Simulation summary

At the r2SCAN with HSE06 band edges level, Zr on Ta's site in ferroelectric LiTaO3 in R3c (in the growth that favours it most, with chemical potentials relative to the elements of -9.04 eV for Zr and -8.51 eV for Ta) (remark: not checked against measurements) shows a formation energy (charge +3, Fermi level at VBM) of -1.09 eV and a formation energy (charge +1, Fermi level at VBM) of 1.12 eV.
At the PBEsol ΔSCF on r2SCAN+rVV10 geometries level, a C atom (in C4H9S; bonded to 3 H and C) of reacted BuSH (split into C4H9S (on Si) and H (on Si)) on clean NiSi(010) surface (indexed in Pnma with b as the shortest axis) (adsorbate coverage of 0.89 per nm²) (remark: not checked against measurements; the thin slab distorts; the surface is metastable, as it has a lower form; other products may be lower; the hole is probably overscreened in this small cell) shows a core-level C 1s binding-energy shift (relative to C bonded to 3 H and C in gaseous BuSH, after adding the adsorbate-free surface's work function) of -0.85 eV.
At the r2SCAN with HSE06 band edges level, Mo on Si's site in Si2ON2 in Cmc21 (remark: less sure for a partly filled d or f shell; an unsure finite-size correction; a charge may not be stable; the host's gap may be too narrow) shows a (4−/3−) level relative to the valence band maximum of 5.82 eV and a (4−/3−) level's depth below the conduction band minimum of 0.79 eV.
According to r2SCAN + Kubo-Greenwood on PBEsol geometries, randomly distributed Cu_Hf substitutional defects in hafnium nitride (HfN) in Fm-3m (24% of Hf sites, equivalent to 12.0 per 100 total lattice sites, no thermal vibrations, isotropic average) (remark: the cells have too few levels near the Fermi level for a sure extrapolation; the lattice partly rebuilt itself on relaxing; not fully relaxed) has a ρ_res of 220 μΩ cm and a residual resistivity per unit defect concentration of 18 μΩ cm per % of sites.
According to r2SCAN, an In atom (bonded to 6 O at 2.07 to 2.63 Å) in amorphous In-Zn oxide (In:Zn = 5:1) (defect-free, quenched sample 5) (remark: such values missed their lab check, which had only other elements; a learned potential made the glass) has a ¹¹⁵In C_Q of -201 MHz and an asymmetry ηQ of the quadrupole coupling tensor of 0.81.
At the r2SCAN-D4//ωB97X-D3(BJ) level, the gas-phase dissociative ionization e⁻ + MgH(NEt2) → Mg(NEt2)⁺ (rearranged) + H + 2 e⁻ (remark: not checked against measurements) shows an Eth (thermochemical, 0 K) of 9.49 eV.
According to r2SCAN+rVV10, the reaction Si-O + HCl → Si-Cl + H-O of one molecule with one Si-O bond in compacted amorphous SiO2 (lowest obtained in a survey of bonds of the same type) (remark: this method missed its lab check on reaction energies; the glass is a bond-switching model) has a ΔrE relative to the infinitely separated molecule and glass, negative if exoergic of -0.31 eV.
According to ωB97M-V/SMD//B3LYP-D4, the first transition state in the aqueous cleavage of the Si-C bond of Si(OH)3-CH2Si(OH)3 (a cluster model of SiC or SiCO) by HF (3 further explicit waters, etchant at 1 mol/L, associative path; at this point: Si-F forms and H transfer) has a Wiberg bond index of the Si–C bond to the leaving group of 0.75, a partial charge on the central Si from IAO population analysis of 1.82 e, an IAO charge on the leaving C of -1.19 e and a Wiberg bond index of the forming Si–F bond of 0.24.
According to HSE06 on r2SCAN geometries, an O atom (bonded to 1 In and 2 Zn at 1.93 to 2.10 Å) in amorphous In-Ga-Zn oxide (In:Ga:Zn = 2:1:2) (defect-free, quenched sample 7) (remark: such values missed their lab check; a learned potential made the glass) has an electric quadrupole coupling constant C_Q of the O-17 nucleus of -1.71 MHz.
At the HSE06 level, an Al vacancy near the interface of a SiO2 layer on the polar faces of Al0.25Ga0.75N (5.9 Å into the Al0.25Ga0.75N from interface 1, the metal face, (0001), of Al0.25Ga0.75N against SiO2, at a site bonded to 4 N, Fermi level at the VBM of Al0.25Ga0.75N, against fcc Al) (remark: one site in one model; the defect moves or rebonds away from this site; not converged with the cell's size; an unsure charge correction; a hybrid's energy for a metal is a doubtful reference; not checked against measurements) shows an E_f (q = +3) of 6.41 eV.
According to PBE0-D3(BJ) on r2SCAN+rVV10 geometries, the reaction Ti-O + H2S → Ti-SH + H-O of one molecule with one Ti-O bond in non-crystalline TiO2 (breaking one 1.88 Å bond, chosen for its low saddle-point energy, between an attacked Ti with 6 O ligands and a leaving O linking 3 Ti at 94° and 131° to the bond) (remark: a learned potential made the glass; the attacked bond doesn't fully break) has a calculated Eg(Γ) of the product cell of 3.72 eV.
At the RPBE + dilute-defect thermodynamics level, Al3Hf in I4/mmm (D0_22 structure, 0.2 at.% excess Hf) (remark: the same calculation in r2SCAN missed its lab check on diffusion in compounds; a lower path may exist) shows an effective activation energy for divacancy-mediated diffusion along the c axis at 300 °C (formation + migration) of 6.08 eV and an effective activation energy of Hf interstitial diffusion along the c axis at 300 °C (formation + migration) of 3.66 eV.
According to transition-state theory on r2SCAN+rVV10, the reaction Ga(CH3)3(g) → Ga(CH3)2* + CH3* (dissociative adsorption) at the two atoms of one dimer (bare As and bare As) on c(4×4)β reconstruction of clean AlAs(001) (dimer at the centre of its block, simulation cell of 1.28 nm²) (remark: this method missed its lab check on barriers; a lower path may exist) has a log10 r (r in s⁻¹ per free site), from the gas phase at 1 Torr and 400 °C of -6.3, a log10 r (r in s⁻¹ per free site), from the gas phase at 1 Torr and 550 °C of -5.0, a log10 r (r in s⁻¹ per free site), from the gas phase at 1 Torr and 700 °C of -4.2, a base-10 logarithm of the rate constant (s⁻¹) at 400 °C, with the adsorbed state as the initial state of 2.1, a base-10 logarithm of the rate constant (s⁻¹) at 550 °C, with the adsorbed state as the initial state of 3.9 and a base-10 logarithm of the rate constant (s⁻¹) at 700 °C, with the adsorbed state as the initial state of 5.3.
According to r2SCAN ΔSCF on r2SCAN+rVV10 geometries, a C atom (bonded to 3 H and C; one of 8 alike) of intact adsorbed Hf(OiPr)4 on amorphous Al2O3 surface with OH at an areal density of 7.2 nm⁻² (adsorbate coverage of 0.45 per nm²) (remark: not checked against measurements; one small patch, and a learned potential made the glass; the surface is metastable, as it has a lower form) has a core-level C 1s binding-energy shift (relative to C bonded to 3 H and C in gaseous Hf(OiPr)4) of -0.73 eV, an initial-state part of the C 1s shift (relative to C bonded to 3 H and C in gaseous Hf(OiPr)4) of 0.06 eV and a final-state (screening) part of the C 1s shift (relative to C bonded to 3 H and C in gaseous Hf(OiPr)4) of -0.79 eV.
According to rev-vdW-DF2, adsorbed COOH on Ru(10-15) with preadsorbed O at 8.9 atoms/nm² (cell cross-section 1.35 nm^2) (remark: the search may have missed a lower arrangement of the layer) has a shortest O–Ru bond length between adsorbate and surface of 2.17 Å, a shortest C–Ru bond length between adsorbate and surface of 2.07 Å, a longest intra-adsorbate O-C bond length of 1.32 Å and a d(O–H) in the adsorbate of 0.98 Å.
At the optB86b-vdW on r2SCAN geometries level, Re diffusing by the vacancy mechanism in trimolybdenum silicide (Mo3Si) in Pm-3n (substitutional on the Mo site, paired with a Mo vacancy, chemical potentials limited by the elemental phases or spontaneous vacancy formation, competing compounds neglected) (remark: the same calculation in r2SCAN missed its lab check; diffusion in real samples may be far faster) shows an activation energy of diffusion with equilibrium vacancies, Mo-rich of 4.88 eV and an activation energy of diffusion with equilibrium vacancies, Si-rich of 4.48 eV.
According to r2SCAN, C on O's site next to Li on Ga's site in β-Ga2O3 in C2/m (charge +2, on the O site with 3 Ga at 1.84 to 1.94 Å, the O site with 4 Ga at 1.87 to 2.07 Å and the Ga site with 6 O at 1.94 to 2.08 Å, atom: O with 1 C at 1.30 Å, 1 Ga at 2.01 Å and 1 Li at 2.25 Å, part of the defect) has a ground-state Bader charge of O of -1.30 e.
At the r2SCAN level, interstitial K in ZrSiO4 in I41/amd (in the lowest form on its migration path) (remark: not checked against measurements) shows a relaxation volume for q = +1, EF at the VBM of 15.7 Å3 and a relaxation volume in charge state +1 with the Fermi level at the conduction band minimum of 20.1 Å3.
According to r2SCAN, interstitial Pd diffusion in niobium carbide (NbC) in Fm-3m (remark: not checked against measurements) has a migration energy for three-dimensional diffusion of 2.48 eV, a formation energy of the highest transition state for Pd migration, referenced to bulk Pd of 9.55 eV, a relative energy of the true interstitial configuration, referenced to the most stable configuration with the atom on a host site of 0.53 eV and an interstitial migration energy Em along a path that never takes a substitutional site of 1.95 eV.
According to r2SCAN+rVV10, the reaction B-N + HCl → B-Cl + H-N of one molecule with one B-N bond in trigonally bonded (sp²) a-BN (for one 1.44 Å B–N linkage taken as typical, its attacked B having 3 bonds to N and its outgoing N bridging 3 B at 110° and 119° to the linkage, computed at the transition state) (remark: the glass is a bond-switching model; the highest of 2 saddles; a higher saddle may lie on the way) has a ν_imag (rest of the glass frozen) of 545 cm⁻¹, a B(attacked)–N(leaving) distance of 1.49 Å, a distance between the attacked B and the Cl of the molecule of 3.03 Å, an interatomic distance between the reacting molecule's Cl and the migrating H of 1.49 Å and a leaving N–transferred H separation of 1.40 Å.
At the HSE06 ΔSCF on r2SCAN+rVV10 geometries level, a surface Al atom (bonded to 3 N, and to O of the adsorbate; level with the adsorbate-free surface's top heavy atom; Al-N 1.78 to 1.90 Å, Al-adsorbate O 1.87 Å; one of 2 alike) beside reacted dicobalt hexacarbonyl tert-butylacetylene (rearranged) on clean (10-10)-oriented AlN surface (adsorbate coverage of 0.59 per nm²) (remark: its lab check passed, but had no case like this; its calibration, in a metal, may not carry over; other products may be lower) shows an EB(Al 2p3/2) (adsorbate-free surface E_vac = 0, calibrated to one experimental line) of 77.72 eV.
At the r2SCAN level, rock salt-type GaN:Li,Ti (4.17% Li, 8.33% Ti, relative to all cations) (cell and ions relaxed to zero stress, single Ga42Ti4Li2N48 SQS cell) (remark: not checked against measurements) shows a lattice constant a of 4.226 Å.
At the HSE06 level, In-site Tc in bixbyite indium oxide (at the In site with 6 O neighbors (average distance 2.19 Å), spin moment 1 μB in the +3 charge state and 2 μB in the +2 charge state) shows a (2+/3+) level relative to the valence band maximum of 0.81 eV and a (2+/3+) level's depth below the conduction band minimum of 1.80 eV.
According to BEEF-vdW on rev-vdW-DF2 geometries, an ordered monolayer of the amine C6H7N (R-NH2 → RNH2*, R = phenyl) on unfunctionalized RuAl(110) (remark: not checked against measurements; r2SCAN+rVV10's magnetism here may be an artefact; a small difference, which magnifies errors; at one density or more, a ring has leant over, and binds through its carbons) has a ΔE per added molecule (3.19 → 3.99 molecules/nm², ΔE < 0 favorable) of 1.1 eV.